Q: What does HISS give for MgLa2Y in C2/m?
A: The average DOS within approximately ±0.2 eV of the Fermi level is 0.988 states/eV per atom.

Task: estimate the hybrid DFT (HSE06) result for a neutral Cs self-interstitial in Mg2KCsSb2 in P4mm, No. 99 (calculated in a cell of 24 atoms).
Answer: calculated largest spacing between adjacent energy levels near the Fermi level 1.408 eV and calculated E_gap (HOMO-LUMO) 0.000 eV